Calculated properties

amorphous oxide with a metal composition of In:Ga:Zn = 1:3:6, O atom (of a hydroxyl; neighbours Ga at 1.93 Å (which has 5 O), Zn at 1.93 Å (4 O); H at 0.966 Å; 0.97 Å from the defect) at interstitial H (charge -1; as a hydroxyl; nearest metals Zn at 2.4 Å, Ga at 2.4 Å, Zn at 2.6 Å, Ga at 2.9 Å and Zn at 3.2 Å)
functional: LAK on r2SCAN geometries
remark: such values missed their lab check; a learned potential made the glass; it may ionize in a larger cell; metals trap two of the electrons, and in HSE06 such forms are almost never as stable as charge +1; the sign means little, as η is near 1
nuclear quadrupole coupling constant C_Q of ¹⁷O: 7.20 MHz
EFG tensor asymmetry: 0.95

amorphous gallium zinc oxide with an atomic Ga:Zn ratio of 2:1, O atom (bonded to 2 Ga and 2 Zn; 3.12 Å from the defect) at an O vacancy (charge 0; the missing O was bonded to 1 Ga and 2 Zn; nearest metals Zn at 1.3 Å, Ga at 1.8 Å, Zn at 2.8 Å, Ga at 3.0 Å and Zn at 3.1 Å)
functional: r2SCAN
remark: such values missed their lab check; a learned potential made the glass; includes a lasting rearrangement of the glass
nuclear quadrupole coupling constant C_Q of ¹⁷O: -2.77 MHz
EFG tensor asymmetry: 0.56